{"compound": "single Sb dopant replacing a host atom 0.3 Å under the Ru(10-11) surface", "method": "r2SCAN+rVV10 on rescaled rev-vdW-DF2 geometries", "remark": "the same calculation in rev-vdW-DF2 missed its lab check on pure metals", "E_subst for Sb replacing Ru, with μ(Sb) = E(SbH3, gas) − (3/2)E(H2, gas) and μ(Ru) = E(solid Ru) per atom [eV]": -3.12, "segregation energy relative to the equivalent site 4.4 Å below the surface (negative if this site is favored) [eV]": -2.58}
{"compound": "substitutional Rh replacing one Si atom at a depth of 5.4 Å beneath the Si-terminated C49-TiSi2(021) surface", "system": "a < c < b setting", "method": "BEEF-vdW on rescaled rev-vdW-DF2 geometries", "remark": "the same calculation in rev-vdW-DF2 missed its lab check on pure metals; the real surface would probably be partly covered by its own adatoms", "substitutional energy of Rh at the Si site (μ_Rh and μ_Si from the pure solids) [eV]": 0.65}